## triclinic BaCrHfO6 (P-1, no. 2)
DFT-r2SCAN results
density: 6.05 g cm⁻³
energy above the lowest-energy combination of other phases: 60 meV per atom
E_coh per atom: 6.14 eV per atom

## Ta2MnB4 (Immm)
DFT-r2SCAN results
bulk modulus B: 250 GPa